| Compound | Case | Method | Remark | Result |
|---|---|---|---|---|
| Si0.5Ge0.5(100) bearing OH at the Si end and H at the Ge end of each dimer, zigzagging along the dimer row | band of the rock of CH3 bonded to N (mixed with the antisymmetric deformation of CH3 bonded to N; the highest in wavenumber of 3 such; 3 modes per cell) at the reacting site after the step O-H* + Hf(NMe2)4 → O-Hf(NMe2)3* + HNMe2, A_cell = 1.2 nm² | PBEsol | one random arrangement of the alloy; the product may have lower forms | intensity-weighted average harmonic wavenumber 1235 cm⁻¹ |
| a-InZnO (In:Zn = 5:1) | O atom (bonded to 3 In; 3.01 Å from the defect) at an O vacancy with one H 3.7 Å away (charge -1; as H on metal; the missing O was bonded to 3 In; the metals nearest to the vacant site are In at 1.9 Å, In at 2.0 Å, In at 2.4 Å, In at 2.7 Å and Zn at 4.0 Å) | LAK on r2SCAN geometries | such values missed their lab check; a learned potential made the glass; the structure isn't a minimum in HSE06; it may ionize in a larger cell; metals trap two of the electrons, and in HSE06 such forms are almost never as stable as charge +1 | C_Q(¹⁷O) 3.86 MHz |
| HfO2/SiO2 on Si0.75Ge0.25(001) strained to Si | Si atom (bonded to 2 Si at 2.35 to 2.37 Å, 1 Ge at 2.39 Å and 1 Sb at 2.56 Å; bonded to the added Sb; 1.8 Å into the Si0.75Ge0.25 from the Si0.75Ge0.25/SiO2 interface at the channel's upper face) at a Si dangling bond (backed by one Ge, one O and one Si) with Sb in place of the Si (charge 0; 0.3 Å into the Si0.75Ge0.25 from the Si0.75Ge0.25/SiO2 interface at the channel's upper face) in a stack | PBEsol ΔSCF on HSE06 geometries | atoms' shifts narrowly missed their lab check; one small model of the interface; the alloy is an ordered stand-in; the frozen core made Si's shifts 12% too large in test molecules | Si 2p BE shift vs. the same atom without the defect 0.05 eV; ΔEB^initial(Si 2p) vs. the same atom without the defect 0.14 eV; final-state component of the Si 2p CLS vs. the same atom in the defect-free cell -0.09 eV |
| the gas-phase abstraction Ir(EtCp)(CO)2 + Cl → Ir(cyclo[C(CHCH3)CHCHCHCH])(CO)2 + HCl | - | ωB97X-D3(BJ) | - | internuclear separation of the reacting C–H bond in the first reactant 1.10 angstrom; Mayer bond order in reactant 1 of the C–H bond involved in the reaction 0.94; q_Hirshfeld(Ir) in the first reactant 0.04 e; partial charge on the reacting carbon atom of the first reactant (Hirshfeld) -0.07 e |